Simulation summary

crystal & system & method & remark & local s spin magnetization inside the PAW sphere [electrons] & p contribution to the atom's net spin in its projector augmented-wave (PAW) sphere [electrons] \\
\hline
InGaZnO$_4$ in the amorphous state & O atom (neighbours Zn at 1.95 Å (which has 4 O), Ga at 1.95 Å (5 O), In at 2.15 Å (5 O), Zn at 2.22 Å (4 O); 2.44 Å from the defect) at interstitial H (charge 0; as H on metal; nearest metals Zn at 1.6 Å, In at 2.0 Å, Zn at 2.5 Å, Zn at 2.7 Å and Ga at 3.0 Å) & r2SCAN meta-GGA & a learned potential made the glass; the structure isn't a minimum in HSE06; this form is never the stable one in HSE06 & 0.004 & 0.092 \\